With r2SCAN+rVV10, we obtain for the band of the C-C stretch of CH bonded to two C and Ir (mixed with the scissor of CH2 bonded to two C; bend of CH bonded to two C and Ir; one mode per cell) at the reacting site after the step O-H* + Ir(MeCp)(chd) → O-Ir(chd)* + MeCpH (chd = 1,3-cyclohexadiene) on α-cristobalite SiO2(101) with 4.9 single silanols per nm² (1.6 nm² cell) (remark: such values missed their lab check in r2SCAN+rVV10; the product may have lower forms) a harmonic frequency ω of 1457 cm-1. Calculations on the phosphorus–sulfur complex (P(N)–S(N)) in wurtzite gallium mononitride (P63mc) (charge +1, C1 symmetry, local vibrational mode: the 2nd highest of 3, in a phonon gap) with RPBE at r2SCAN's lattice (remark: its lab check passed, but had no case like this) yield a harmonic frequency ω of 478 cm-1. Calculations on the band of the W-Cl stretch of Cl bonded to Ru and W (one mode per cell) at the reacting site after the step WCl4* → WCl3* + Cl* (earlier: WCl5 dissociates at its bond to Cl) on pristine Ru(0001) (cell area 1.0 nm²) with rev-vdW-DF2 (remark: such values missed their lab check in r2SCAN+rVV10; the product may have lower forms) yield a harmonic frequency ω of 314 cm-1. With HSE06 at r2SCAN's lattice, we obtain for the nitrogen–vacancy complex (N(P)–v(P)) in 3C-gallium monophosphide (charge -1, C1 symmetry, local vibrational mode: the 3rd highest of 3) a harmonic mode frequency ω (64-site supercell, Brillouin zone sampled at one point) of 450 cm-1. Calculations on the silicon–oxygen complex (Si(Hf)–O(i)) in polar orthorhombic hafnium(IV) oxide (Pca21) (charge +2, at a 3-fold site of O, C1 symmetry, local vibrational mode: the highest of 4, an asymmetric O-O-Si stretch) with RPBE at r2SCAN's lattice (remark: its lab check passed, but had no case like this) yield a harmonic frequency ω of 909 cm-1. Calculations on the band of the Ga-O stretch of O bonded to Ga and Si (mixed with the Si-O stretch of O bonded to Ga and Si; one mode per cell) at the reacting site after the step O-H* + SiH3(NiPr2) → O-SiH3* + HNiPr2 on amorphous InGaZnO4 with 6.9 OH per nm² (1.2 nm² cell) with r2SCAN+rVV10 (remark: such values missed their lab check in r2SCAN+rVV10; one small patch, and a learned potential made the glass; the product may have lower forms) yield a harmonic frequency ω of 518 cm-1 and a harmonic wavenumber ν̃ of the deuterated analogue (D instead of H) of 477 cm-1. Calculations on the band of the umbrella of CH3 bonded to C (mixed with the antisymmetric deformation of CH3 bonded to C; the higher in wavenumber of 2 such; one mode per cell) at the reacting site before the step Et* + H* → C2H6 (earlier: C2H6 dissociates at a bond to H) on pristine Mo(110) (cell area 1.1 nm²) with DFT-PBEsol (remark: such values missed their lab check in r2SCAN+rVV10) yield a harmonic frequency ω of 1557 cm-1. Calculations on the band of the antisymmetric N-H stretch of NH2 bonded to Hf (the lower in wavenumber of 2 such; one mode per cell) at the reacting site after the step N-HfCl2(NH2)* + NH3 → N-HfCl(NH2)2* + HCl (earlier: HfCl4 binds at N-H and loses Cl as HCl, then NH3 replaces the grafted group's Cl with NH2, releasing HCl) on β-Si3N4(0001) surface terminated with 6.0 NH2 and 6.0 NH per nm² (cell area 1.5 nm²) with DFT-PBEsol (remark: such values missed their lab check in r2SCAN+rVV10; the product may have lower forms) yield a harmonic frequency ω of 3424 cm-1. Calculations on the band of the bend of CH bonded to two C and Ru (mixed with the C-C stretch of CH bonded to two C and Ru; the 4th highest in wavenumber of 7 such; 2 modes per cell) at the reacting site after the step Ru(chd)(CO)3 → Ru(chd)(CO)2* + CO (chd = 1,3-cyclohexadiene) on hydroxyl-covered (0001) face of alpha-Al2O3 with 15.3 bridged OH groups/nm² (cell area 1.4 nm²) with rev-vdW-DF2 (remark: such values missed their lab check in r2SCAN+rVV10; the product may have lower forms) yield an intensity-weighted harmonic frequency ΣI_iω_i/ΣI_i of 1077 cm-1. With r2SCAN+rVV10, we obtain for a loss peak (mostly the Si-H stretch of SiH bonded to three Si) in the infrared difference spectrum (after less before, reacting groups only, field normal to the surface, 20 cm-1 line width) of the step SiH2Cl2(g) → SiH2Cl* + Cl* (at two bonded surface atoms (bare Si and bare Ge)) on (110)-oriented silicon with hydrogen surface termination outside the reaction site (cell area 1.3 nm²) (remark: the product may have lower forms) a harmonic frequency ω of 2140 cm-1.